{"compound": "HfO2 (Pca2₁)", "system": "(101)-oriented film under -2% epitaxial (biaxial) strain, coherent switching by the shift-across (SA) path through Pbcm", "method": "r2SCAN+rVV10", "remark": "this method missed its lab check; real films switch at far lower fields", "intrinsic Ec from the steepest slope of the path (forward) [MV/cm]": 15.7, "Ec,int from the path's maximum slope, backward direction [MV/cm]": 15.8}
{"compound": "delta-Pd2Al3", "space_group": "P-3m1", "method": "r2SCAN+rVV10//rev-vdW-DF2", "remark": "not checked against measurements; counts from a falsely ferromagnetic state of an element", "formation free energy at 200 °C including harmonic vibrational contributions [eV atom⁻¹]": -0.778, "formation free energy at 300 °C including harmonic vibrational contributions [eV atom⁻¹]": -0.775, "formation free energy at 400 °C including harmonic vibrational contributions [eV atom⁻¹]": -0.772}